formula, space group, method, result
PbAl6P6Te2S24, P1, HSE06 with spin-orbit coupling, HSE06+SOC band gap 1.03 eV; valence-band-edge spin splitting calculated with HSE06 19 meV; VBM k-linear spin-splitting strength (HSE06+SOC) 0.44 eV Å; Rashba character of the spin texture around the valence band maximum in HSE06 6 %; fraction of the valence-band-edge spin texture along a single axis (HSE06) 89 %; overall uniaxial spin fraction at the valence band maximum in HSE06 89 %
Ge2AsTe2, R3m, HSE06 with spin-orbit coupling, HSE06+SOC band gap 0.21 eV; valence-band-edge spin splitting calculated with HSE06 230 meV; VBM k-linear spin-splitting strength (HSE06+SOC) 2.16 eV Å; Rashba character of the spin texture around the valence band maximum in HSE06 100 %; fraction of the valence-band-edge spin texture along a single axis (HSE06) 50 %; overall uniaxial spin fraction at the valence band maximum in HSE06 50 %
K8Sr4Hg4BiSb3As4, Pm, HSE06 with spin-orbit coupling, HSE06+SOC band gap 0.31 eV; valence-band-edge spin splitting calculated with HSE06 43 meV; VBM Rashba splitting coefficient calculated with HSE06 1.74 eV Å; Rashba character of the spin texture around the valence band maximum in HSE06 51 %; fraction of the valence-band-edge spin texture along a single axis (HSE06) 100 %; overall uniaxial spin fraction at the valence band maximum in HSE06 97 %